DFT results

formula & space group & method & atomic volume [Å3/atom] \\
\hline
MnGaB & Cmmm & r²SCAN & 11.7 \\
Ga$_{2}$AlB$_{3}$ & P$\bar{1}$ & r²SCAN & 12.6 \\
MnCuZnP2 & Pnma & r2SCAN+rVV10 & 15.5 \\
CuCdO$_{2}$ & P2$_{1}$/m & r2SCAN+U & 12.6 \\
TaNbS & P4/nmm & r2SCAN+rVV10 & 16.9 \\
LiYS$_{2}$ & I$\bar{4}$2d & r²SCAN & 25.6 \\
TiRuO4 & P21/c & r²SCAN & 10.5 \\
Y2ZnNiSe5 & P1 & r2SCAN+rVV10 & 25.1 \\
K$_{4}$FeTe$_{3}$ & C2/m & r²SCAN & 43.3 \\
Mg$_{2}$In$_{2}$S$_{5}$ & P$\bar{3}$m1 & r2SCAN+rVV10 & 22.2 \\
Ag$_{2}$ZnCoS$_{3}$ & Pm & r2SCAN+rVV10 & 17.5 \\
In$_{2}$WO$_{7}$ & P$\bar{1}$ & r2SCAN+rVV10 & 12.6 \\
Ru$_{4}$C & P6$_{3}$/mmc & r²SCAN & 12.0 \\
Sc$_{3}$MgSi & Amm2 & r²SCAN & 21.9 \\
Cr$_{4}$B & Pmmm & r²SCAN & 11.2 \\
Cu$_{4}$PtO$_{5}$ & P4$_{2}$/m & r2SCAN+U+rVV10 & 11.1 \\